Simulation summary

cubic Cu6 Na1 O8 Sc1 (Pm-3) was studied in r²SCAN+U, where its total magnetic moment per atom equals 0.00 μ_B/atom.

tetragonal In2 Mg1 Pm1 (P4/mmm) was studied in r²SCAN+rVV10 (remark: 4f moments left out), where its total magnetic moment per atom equals 0.00 μ_B/atom.